Simulation summary

manganese diffusion along the coincidence-site-lattice interface between copper (111) and titanium-terminated TiN(111), surface cell ratio 4:3, misorientation 30°, ε1 = -2.4% and ε2 = -2.4% in TiN / PBEsol (remark: the same calculation in r2SCAN missed its lab check; an idealized interface; may depend on the cell's width) / relative energy of the Mn interstitial or interstitialcy, referenced to the most stable Mn state there: 1.08 eV